Calculated properties

amorphous SiO2 on amorphous InGaZnO4, O atom (bonded to 1 H at 0.97 Å, 1 Si at 1.67 Å and 1 Zn at 2.05 Å; bonded to the added H; at the interface) at interstitial H (charge +1; 0.6 Å into the amorphous SiO2 from the interface) in a stack; PBEsol ΔSCF on HSE06 geometries (remark: atoms' shifts narrowly missed their lab check; one small model of the interface); core-level O 1s binding-energy shift (relative to the same atom without the defect): 3.39 eV; initial-state part of the O 1s shift (relative to the same atom without the defect): 2.75 eV; final-state (screening) part of the O 1s shift (relative to the same atom without the defect): 0.64 eV
hydroxylated β-Ga2O3(010) with 5.8 terminal and 5.8 bridging OH/nm², reaction O-Sn(NMe2)3* + H2O → O-Sn(NMe2)2(OH)* + HNMe2 (co-reactant's ligand exchange; following O-H* + Sn(NMe2)4 → O-Sn(NMe2)3* + HNMe2; the grafted Sn is bonded to one O and one OH of the surface), 1.37 nm² simulation cell; r2SCAN+rVV10 (remark: the reference surface relaxed to a lower form); length of the new Sn-O bond in the product: 2.29 Å; length of the new H-O bond in the product: 0.96 Å
an O vacancy with added F near the interface of amorphous ZrO2 on amorphous Al2O3, 0.1 Å into the amorphous Al2O3 from interface 1; TASK (remark: one site in one model; shallow levels aren't counted; the defect moves or rebonds away from this site; includes a wider rearrangement of the stack); stable charge with the Fermi level at the VBM of amorphous ZrO2: 2 e; stable charge with the Fermi level at the CBM of amorphous ZrO2: -1 e
inward H diffusion at Ru(10-11), H_ads → H_sub for the weakest-bound of 7 adatoms per cell (10.6 atoms nm⁻²), minimum-energy sites, subsurface site taken within the first 2.15 Å, coadsorbates staying on the surface; BEEF-vdW on rescaled rev-vdW-DF2 geometries (remark: not checked against measurements; the saddle leads to a state with another adatom moved); overall barrier (without zero-point energy): 1.23 eV
2H-WS2 (P63/mmc) with F on 6.25% of the S sites (2.3×10²¹ cm⁻³), bulk layered crystal, periodic array of neutral dopants, at the undoped r2SCAN+rVV10 lattice, site symmetry m, no spin-orbit coupling; HSE06 on r2SCAN+rVV10 geometries (remark: not checked against measurements; another form is close in energy, and other methods may prefer it); calculated mean energy of the majority-spin impurity band in the gap (above the valence band edge): 0.07 eV; calculated bottom of the majority-spin impurity band in the gap (above the valence band edge): -0.04 eV; calculated top of the majority-spin impurity band in the gap (above the valence band edge): 0.22 eV; filling of the majority-spin impurity band in the gap: 100 %; share on F of the majority-spin impurity band in the gap: 6 %; share on F's neighbors of the majority-spin impurity band in the gap: 73 %
diffusion of the Ti self-interstitial along the (131) twin boundary in C54 TiSi2, with a the shortest axis and c the longest; PBEsol (remark: not checked against measurements; a path might leave an antisite behind; may depend on the cell's width); migration barrier in the easiest direction minus the bulk's, plus the segregation energy: -0.41 eV
Al(C2H5)3 adsorbed on Al-terminated γ-TiAl(110) precovered with 2.9 CH3CH(CH3)O per nm², periodic surface cell of 1.37 square nanometres; rev-vdW-DF2 (remark: this method missed its lab check on clean surfaces; it may split as it lands; an adsorbed state may be short-lived; it binds differently on the clean surface); change in adsorption energy from the clean surface (positive if weaker): 0.13 eV
amorphous SiO2 with a free OH surface concentration of 1.4 × 10¹⁴ cm⁻², one impact of a neutral 5 eV Cl atom, incident along the normal, aimed at a point 0.1 Å from the highest Si atom, on a line that passes 1.28 Å from O at the top and 1.96 Å from H 0.1 Å above the top, slab at 0 K, depths below the host's highest atom, negative above it; r2SCAN molecular dynamics (remark: one trajectory, not a mean; a learned potential made the glass); distance from the projectile to its nearest atom (at 118.3 fs): 2.40 Å; distance from the projectile to its nearest atom (at 158.6 fs): 2.17 Å; distance from the projectile to its nearest atom (at 239.6 fs): 2.60 Å; distance from the projectile to its nearest atom (at 280.1 fs): 2.44 Å; distance from the projectile to its nearest atom (at 320.6 fs): 2.66 Å; distance from the projectile to its nearest atom (at 401.6 fs): 2.87 Å
hydroxylated (111) surface of bixbyite-type In2O3 with a bridging OH coverage of 3.4 nm⁻², Ga atom (in C2H6GaO; bonded to O and C, and to 2 O of the surface) of the adsorbed product of the step O-GaEt2* + H2O → O-GaEt(OH)* + C2H6 (earlier: GaEt3 binds at O-H and loses Et as C2H6), 0.56 nm⁻² coverage; PBEsol ΔSCF on r2SCAN+rVV10 geometries (remark: its lab check passed, but had no case like this; its calibration, in a metal, may not carry over; the product may have lower forms); core-level Ga 2p3/2 binding energy (from the vacuum level of the adsorbate-free surface, calibrated to one measured line): 1121.35 eV
Ge4Se3S in No. 2, Si in an interstitial position (Si_{i}), ordered alloy, under the most favorable growth conditions for the defect, Δμ_Si = -1.06 eV relative to the elemental phase; r2SCAN+rVV10 with HSE06 band edges (remark: a lower state may be missing; not checked against measurements); formation energy with Fermi level at valence band top (charge +4): 1.65 eV; formation energy with Fermi level at valence band top (charge +2): 1.79 eV; formation energy with Fermi level at valence band top (charge +1): 2.54 eV; formation energy with Fermi level at valence band top (charge 0): 3.02 eV; formation energy with Fermi level at valence band top (charge -1): 3.74 eV; formation energy with Fermi level at valence band top (charge -2): 4.37 eV
α-AlF3(11-20) surface, ligand transfer F* + AlCl(CH3)2 → CH3* + AlFCl(CH3), which hands CH3 to a top Al atom (originally bonded to 5 F), in-plane supercell area: 1.39 nm2; r2SCAN+rVV10; C-Al distance at the transition state (a bond that the reaction forms): 2.01 Å; Al-F distance at the transition state (a bond that the reaction forms): 1.73 Å; Al-C distance at the transition state (a bond that the reaction breaks): 2.48 Å; F-Al distance at the transition state (a bond that the reaction breaks): 1.97 Å; lower bound on the transition state's imaginary frequency: 167 cm-1
polar orthorhombic hafnium(IV) oxide in No. 29, O-Zr pair (O_{i}–Zr_{Hf}), charge -1, spin 1/2, about C1 symmetry, nucleus: Zr with 8 O at 2.05 to 2.32 Å, part of the defect, 4.3 Å from the atom with the most spin; HSE06 (remark: this charge is never the stable one; the isotropic part is numerically unsure by about 3 MHz; the electron may be partly the host's own; the isotropic part lacks core polarization); isotropic ⁹¹Zr hyperfine coupling a: -9.22 MHz
initially bare TiN(100) with 2.8 O_N substitutions per nm², recoil ejection of TiO2 from the surface, outward-normal kick to the whole TiO2 group incl. shared ligands, 3 Ti-N and 8 O-Ti bonds to the surface, Ti 0.22 Å below the highest atom, 0.71 nm² cell, 0 K, one trajectory, 16.18 eV recoil; r2SCAN molecular dynamics; magnetic moment within the TiO2's atomic spheres (at 8.63 fs): 0.70 μB; magnetic moment within the TiO2's atomic spheres (at 17.86 fs): 0.91 μB; magnetic moment within the TiO2's atomic spheres (at 27.6 fs): 0.91 μB; magnetic moment within the TiO2's atomic spheres (at 40.03 fs): 0.66 μB; magnetic moment within the TiO2's atomic spheres (at 53.67 fs): 0.46 μB; magnetic moment within the TiO2's atomic spheres (at 69.93 fs): 1.00 μB
indium gallium oxide (amorphous, 1 In per 5 Ga), O atom (bonded to 3 Ga; 3.48 Å from the defect) (the higher in coupling of 2 such) at an O vacancy (charge +2; the missing O was bonded to 3 Ga; nearest metals Ga at 2.2 Å, Ga at 2.6 Å, Ga at 2.9 Å, Ga at 3.1 Å and Ga at 3.1 Å); LAK on r2SCAN geometries (remark: such values missed their lab check; a learned potential made the glass); quadrupole coupling C_Q of ¹⁷O: 6.07 MHz
GaP (F-43m) with Sn on 3.12% of the Ga sites (7.7×10²⁰ cm⁻³), periodic array of neutral dopants, at the undoped r2SCAN lattice, no spin-orbit coupling; r2SCAN (remark: not checked against measurements); Fermi level above the conduction band edge (undoped host with as many electrons in rigid bands): 0.215 eV; density of states at the Fermi level (undoped host with as many electrons in rigid bands): 6.6e+21 per eV per cm³
La-doped polar orthorhombic HfO2 (Pca2₁) with La on 12.5% of cation sites and charge-compensating vacancies on 3.12% of O sites, in-plane cell vectors of the polar phase's (001) plane scaled by 0% biaxial strain, own orientation of lowest energy, one special quasi-random Hf28La4O62 cell; r2SCAN+rVV10 (remark: not checked against measurements); shortest edge of the pseudocubic cell: 5.094 Å; middle edge of the pseudocubic cell: 5.143 Å; longest edge of the pseudocubic cell: 5.269 Å
otherwise H-passivated (110) surface of Si, band of the Si-Cl stretch of Cl bonded to Si (mixed with the motion of the slab's own bonds; 3 modes per cell) at the reacting site after the step SiH2Cl2(g) → SiH2Cl* + Cl* (at two bonded surface atoms (bare Si and bare Si)), slab model with a cell area of 1.3 nm²; PBEsol (remark: not checked against measurements; the product may have lower forms); infrared intensity (per cell, field normal to the surface): 35 km/mol
formation of CrO2Cl and SiH3Cl from CrO2Cl2 and SiH3 via gas-phase abstraction; ωB97X-D3(BJ); activation entropy at 298 K and 1 bar (from separated reactants, doublet path): -131.2 J/(mol K); zero-point contribution to the activation enthalpy (from separated reactants, doublet path): 1.6 kJ/mol
trimolybdenum silicide (Mo3Si) in No. 223, Au interstitial migration; PBEsol on r2SCAN geometries (remark: not checked against measurements); migration barrier (in all three dimensions): 1.46 eV; solution energy at the highest saddle (against bulk Au): 8.70 eV
HCl-mediated Al–O bond scission in the Al2O3 model cluster Al(OH)F(H2O)-OAl(OH)2(H2O) in water, with 3 extra waters treated explicitly, 1 mol L⁻¹ preassembled etchant, metal first coordinates the incoming group; PBE0-D3(BJ)/SMD//B3LYP-D4 (remark: this method missed its lab check; the change with temperature is unreliable; the metal has fewer neighbors than in many solids, so may react far more easily than its film; the metal may hold too few waters; ωB97M-V's barriers on metals are below measured ones; forms with a further bridge, which can be much lower, were left out); log10 of the Eyring rate per bond in s⁻¹ (80 °C, 1 mol/L of preassociated etchant): 2.9
a-In–Ga–Zn–O with cation ratio In:Ga:Zn = 3:2:1, O atom (bonded to 2 Ga and 1 Zn at 1.85 to 2.12 Å), quenched sample no. 3, free of defects; HSE06 on r2SCAN geometries (remark: such values missed their lab check; a learned potential made the glass; the sign means little, as η is near 1); quadrupole coupling C_Q of ¹⁷O: -5.36 MHz
aluminium nitride (AlN), Pd-for-Al substitution (Pd_{Al}), charge -2, spin 1/2, about Cs symmetry, nucleus: Al with 4 N at 1.82 to 1.91 Å, 3.11 Å from the atom with the most spin, mean of 2 alike; r2SCAN on HSE06 geometries; quadrupole coupling eQVzz/h of ²⁷Al: -5.25 MHz; net spin on the atom (in its Voronoi cell): 0.007 electrons
Pd in place of one Cu atom 1.0 Å below the Al-terminated θ-CuAl2(001) surface; r2SCAN+rVV10 on rescaled rev-vdW-DF2 geometries (remark: the same calculation in rev-vdW-DF2 missed its lab check on pure metals); substitution energy (Pd taken from solid Pd, Cu returned to solid Cu): -1.40 eV; segregation energy (from the like site 3.5 Å deep, negative if this site is favored): -0.23 eV
regular Si-Si bond with added N near the SiO2/Si(001) interface (model 2), located in Si, interface 1 at a distance of 1.9 Å; r2SCAN (remark: one site in one model; its rebonding leaves an atom further out short of a bond; the same calculation in HSE06 missed its lab check); transition level above valence band of Si (0/-1): 0.75 eV